Simulation summary

At the r²SCAN level, Zr6O (P-31c, No. 163) shows an interband ε2 (3 eV) of 16 and an interband ε2 (5 eV) of 7.4. At the r²SCAN level, PtFe5 (Cmmm, No. 65) shows an interband ε2 (3 eV) of 14 and an interband ε2 (5 eV) of 6.3. According to r²SCAN, AuSc4GeC (Cmcm, No. 63) has an interband ε2 (3 eV) of 13 and an interband ε2 (5 eV) of 8.4. According to r²SCAN, Mg2Ca (I4/mmm, No. 139) has an interband ε2 (3 eV) of 3.3 and an interband ε2 (5 eV) of 2.0. At the r²SCAN level, Sn3In8Sr3 (Immm, No. 71) shows an interband ε2 (3 eV) of 12 and an interband ε2 (5 eV) of 3.4. At the r²SCAN level, AlIn2Au4Ba2 (I4/mmm, No. 139) shows an interband ε2 (3 eV) of 8.7 and an interband ε2 (5 eV) of 4.9. According to r²SCAN, WTa2 (Cmcm, No. 63) has an interband ε2 (0.5 eV) of 76, an interband ε2 (0.75 eV) of 54, an interband ε2 (1 eV) of 30, an interband ε2 (1.25 eV) of 19, an interband ε2 (1.5 eV) of 16 and an interband ε2 (2 eV) of 18. According to r²SCAN, AlCu2Sc (Fm-3m, No. 225) has an interband ε2 (3 eV) of 8.3 and an interband ε2 (5 eV) of 9.9. According to r²SCAN, Cd8Pt4Ca3 (Fm-3m, No. 225) has an interband ε2 (0.5 eV) of 131, an interband ε2 (0.75 eV) of 46, an interband ε2 (1 eV) of 29, an interband ε2 (1.25 eV) of 20, an interband ε2 (1.5 eV) of 14 and an interband ε2 (2 eV) of 11. At the r²SCAN level, RhTa3 (Pm-3n, No. 223) shows an interband ε2 (0.5 eV) of 87, an interband ε2 (0.75 eV) of 67, an interband ε2 (1 eV) of 50, an interband ε2 (1.25 eV) of 44, an interband ε2 (1.5 eV) of 42 and an interband ε2 (2 eV) of 40. According to r²SCAN, Pt6CoTi (P4/mmm, No. 123) has an interband ε2 (3 eV) of 22 and an interband ε2 (5 eV) of 6.1. At the r²SCAN level, SrAu6Bi2 (Immm) shows an interband ε2 (3 eV) of 12 and an interband ε2 (5 eV) of 5.2. According to r²SCAN, PdAg4Au (C2/m) has an interband ε2 (0.5 eV) of 67, an interband ε2 (0.75 eV) of 38, an interband ε2 (1 eV) of 14, an interband ε2 (1.25 eV) of 8.0, an interband ε2 (1.5 eV) of 7.0 and an interband ε2 (2 eV) of 8.6. According to r²SCAN, Ga3Pt4PdBa2 (P-4m2, No. 115) has an interband ε2 (3 eV) of 9.9 and an interband ε2 (5 eV) of 5.7. At the r²SCAN level, NiW2B2 (P4/mbm, No. 127) shows an interband ε2 (3 eV) of 16 and an interband ε2 (5 eV) of 12. At the r²SCAN level, CuCaP (P63/mmc, No. 194) shows an interband ε2 (0.5 eV) of 0.01, an interband ε2 (0.75 eV) of 0.01, an interband ε2 (1 eV) of 0.00, an interband ε2 (1.25 eV) of 0.02, an interband ε2 (1.5 eV) of 0.10 and an interband ε2 (2 eV) of 10. According to r²SCAN, Rh12Sr2Si7 (P-6, No. 174) has an interband ε2 (3 eV) of 12 and an interband ε2 (5 eV) of 6.1. At the r²SCAN level, Al20V2Pr (Fd-3m, No. 227) shows an interband ε2 (0.5 eV) of 153, an interband ε2 (0.75 eV) of 129, an interband ε2 (1 eV) of 94, an interband ε2 (1.25 eV) of 62, an interband ε2 (1.5 eV) of 43 and an interband ε2 (2 eV) of 25. At the r²SCAN level, Cu2RuSc (P4/mmm, No. 123) shows an interband ε2 (0.5 eV) of 13, an interband ε2 (0.75 eV) of 24, an interband ε2 (1 eV) of 29, an interband ε2 (1.25 eV) of 39, an interband ε2 (1.5 eV) of 39 and an interband ε2 (2 eV) of 32. According to r²SCAN, Ga2CuMg2 (C2/m, No. 12) has an interband ε2 (0.5 eV) of 80, an interband ε2 (0.75 eV) of 58, an interband ε2 (1 eV) of 33, an interband ε2 (1.25 eV) of 25, an interband ε2 (1.5 eV) of 20 and an interband ε2 (2 eV) of 18. At the r²SCAN level, Ga4Zn2Sr3 (C2/m, No. 12) shows an interband ε2 (0.5 eV) of 54, an interband ε2 (0.75 eV) of 35, an interband ε2 (1 eV) of 23, an interband ε2 (1.25 eV) of 21, an interband ε2 (1.5 eV) of 22 and an interband ε2 (2 eV) of 8.4. According to r²SCAN, NbZrHf2O (P4/mmm, No. 123) has an interband ε2 (3 eV) of 14 and an interband ε2 (5 eV) of 8.6. At the r²SCAN level, Zn3Au4Y (R-3m, No. 166) shows an interband ε2 (0.5 eV) of 46, an interband ε2 (0.75 eV) of 48, an interband ε2 (1 eV) of 45, an interband ε2 (1.25 eV) of 40, an interband ε2 (1.5 eV) of 27 and an interband ε2 (2 eV) of 13. According to r²SCAN, In2Pt3Pd3 (Pmmm, No. 47) has an interband ε2 (3 eV) of 13 and an interband ε2 (5 eV) of 6.6.